Calculations on MgZr3P (#221) with DFT (r2SCAN) yield a density of 4.623 g/cm³, a mean distance to the nearest neighbour of 2.657 Å, a lattice constant a of 4.907 Å and a mean distance from the P site to its 6 nearest neighbours of 2.453 Å. With DFT (r2SCAN), we obtain for Mn4TaNbO9 (P3c1) a density of 6.045 g/cm³, a mean distance to the nearest neighbour of 1.998 Å, a lattice constant a of 5.323 Å, a lattice constant c of 14.28 Å and a mean distance from the Mn site to its 6 nearest neighbours of 2.197 Å. With DFT (PBEsol), we obtain for CsCl-type PuSe a density of 12.34 g/cm³, a mean distance to the nearest neighbour of 3.045 Å, a lattice constant a of 3.516 Å and a mean distance from the Se site to its 8 nearest neighbours of 3.045 Å. Calculations on CHF3 (#173) (at a pressure of 8 GPa) with HSE06+D3 yield a density of 2.674 g/cm³, a mean distance to the nearest neighbour of 1.233 Å and a mean distance from the F site to its first shell of neighbours of 1.337 Å. Calculations on Hf3TiPd12 (#164) with DFT (r2SCAN) yield a density of 12.43 g/cm³, a mean distance to the nearest neighbour of 2.787 Å, a lattice constant a of 5.595 Å, a lattice constant c of 9.167 Å and a mean distance from the Hf site to its 12 nearest neighbours of 2.805 Å. With DFT (PBEsol), we obtain for LiAg2TaSe4 (P-42m) a density of 5.206 g/cm³, a mean distance to the nearest neighbour of 2.499 Å, a lattice constant a of 6.030 Å, a lattice constant c of 6.312 Å and a mean distance from the Ta site to its 4 nearest neighbours of 2.444 Å. With r2SCAN+D3(BJ), we obtain for In4Bi2Se9 (P-1) a density of 6.571 g/cm³, a mean distance to the nearest neighbour of 2.723 Å, a lattice constant a of 6.960 Å, a lattice constant b of 6.963 Å, a lattice constant c of 9.854 Å and a mean distance from the In site to its 6 nearest neighbours of 2.809 Å. Calculations on Zr4GaCdC2 (P-6m2) with DFT (r2SCAN) yield a density of 6.694 g/cm³, a mean distance to the nearest neighbour of 2.498 Å, a lattice constant a of 3.333 Å, a lattice constant c of 14.73 Å and a mean distance from the Cd site to its 12 nearest neighbours of 3.271 Å.